Calculated properties

- B33 nickel titanium(001) surface, TiNi-terminated, with TiNi beneath: r2SCAN work function 4.30 eV
- LaPdGe2(001) surface (space group No. 63), LaPdGe2-terminated, with LaPdGe2 beneath: r2SCAN work function 3.78 eV
- SrB6 (strontium hexaboride) (space group No. 221), (100)-oriented surface, terminated by half a layer of Sr, with B beneath: r2SCAN work function 3.08 eV; vs expt.: SrB6 (Pm-3m): work function 2.67 eV (thermionic emitter)
- YHfAu4(100) surface (space group No. 123), terminated by half a layer of HfAu2, with YAu2 beneath: r2SCAN work function 4.06 eV
- TiTa5C3(001) surface (space group No. 12), terminated by half a layer of C, with Ta, Ta2C and Ta beneath: r2SCAN work function 4.70 eV
- SrLaPd4In2(10-10) surface (space group No. 187), SrPd2-terminated, with LaPd2 beneath: r2SCAN work function 3.21 eV
- ZrPt3Al2(0001) surface (space group No. 194), Pt-terminated, with Al beneath: r2SCAN work function 4.45 eV
- Ta3Si(110) surface (space group No. 86), Ta-terminated, with Ta and TaSi beneath: r2SCAN work function 3.75 eV